Simulation summary

| Compound | Case | Theory | Result |
|---|---|---|---|
| fourth TS on the aqueous pathway for H₂F₃⁻-induced Si–N bond cleavage in the Si(NH₂)₂(OH)–N(SiH₃)₂ cluster representing silicon nitride | 3 further explicit waters, etchant at 1 mol/L, associative path; at this point: H transfer | ωB97M-V/SMD//B3LYP-D4 | Wiberg bond index (WBI) for the Si-N bond to the departing group 0.48; intrinsic atomic orbital partial charge on the central silicon atom 1.83 e; IAO partial charge of the leaving nitrogen atom -1.17 e |
| second intermediate for Si-N bond breaking in wet etching of silicon nitride by aqueous H₂F₃⁻ (cluster model Si(OH)F₂-NHSiH₃) | 3 further explicit waters, etchant at 1 mol/L, associative path; at this point: adduct | ωB97M-V/SMD//B3LYP-D4 | Wiberg bond index (WBI) for the Si-N bond to the departing group 0.44; intrinsic atomic orbital partial charge on the central silicon atom 2.00 e; IAO partial charge of the leaving nitrogen atom -0.95 e |
| intermediate in the aqueous cleavage of the Si-N bond of SiH(OH)2-NHSiH3 (a cluster model of silicon nitride) by HF with HCl | 3 further explicit waters, etchant at 1 mol/L, its parts already together, associative path; at this point: adduct | ωB97M-V/SMD//B3LYP-D4 | Wiberg bond index (WBI) for the Si-N bond to the departing group 0.38; intrinsic atomic orbital partial charge on the central silicon atom 1.67 e; IAO partial charge of the leaving nitrogen atom -0.95 e; WBI(Si–F, new bond) 0.51 |
| the seventh transition state in the aqueous cleavage of the Si-N bond of Si(NHSiH3)2F-NHSiH3 (a cluster model of silicon nitride) by water (helped by H3PO4) | 3 further explicit waters, etchant at 1 mol/L, associative path; at this point: Si-N breaks | ωB97M-V/SMD//B3LYP-D4 | Wiberg bond index (WBI) for the Si-N bond to the departing group 0.13; intrinsic atomic orbital partial charge on the central silicon atom 1.88 e; IAO partial charge of the leaving nitrogen atom -1.01 e |
| the fifth intermediate in the aqueous cleavage of the Si-N bond of Si(NH2)(OH)2-NHSiH3 (a cluster model of silicon nitride) by HF with H3PO4 | 3 further explicit waters, etchant at 1 mol/L, its parts already together, associative path; at this point: adduct | ωB97M-V/SMD//B3LYP-D4 | Wiberg bond index (WBI) for the Si-N bond to the departing group 0.48; intrinsic atomic orbital partial charge on the central silicon atom 1.88 e; IAO partial charge of the leaving nitrogen atom -0.94 e; WBI(Si–F, new bond) 0.57 |
| third transition state in the aqueous cleavage of the Si-N bond of SiF2-NH in the ring SiF2NH(SiH2NH)2 (a cluster model of silicon nitride) by water (helped by H3PO4) | 3 further explicit waters, etchant at 1 mol/L, associative path; at this point: Si-O forms | ωB97M-V/SMD//B3LYP-D4 | Wiberg bond index (WBI) for the Si-N bond to the departing group 0.72; intrinsic atomic orbital partial charge on the central silicon atom 1.90 e; IAO partial charge of the leaving nitrogen atom -1.19 e; Wiberg bond index of the forming Si–O bond 0.06 |
| the second intermediate in the aqueous cleavage of the Si-N bond of Si(OSiH3)(NH2)2-NHSiH3 (a cluster model of silicon oxynitride) by two HF | 3 further explicit waters, etchant at 1 mol/L, its parts already together, associative path; at this point: adduct | ωB97M-V/SMD//B3LYP-D4 | Wiberg bond index (WBI) for the Si-N bond to the departing group 0.82; intrinsic atomic orbital partial charge on the central silicon atom 1.83 e; IAO partial charge of the leaving nitrogen atom -1.17 e; WBI(Si–F, new bond) 0.48 |
| TS2 of H2O attack on the Si–N bond in aqueous solution, SiF₃–N(SiH₃)₂ Si3N4 model cluster | 4 further explicit waters, in pure water, associative path; at this point: H transfer | ωB97M-V/SMD//B3LYP-D4 | Wiberg bond index (WBI) for the Si-N bond to the departing group 0.72; intrinsic atomic orbital partial charge on the central silicon atom 1.96 e; IAO partial charge of the leaving nitrogen atom -1.33 e |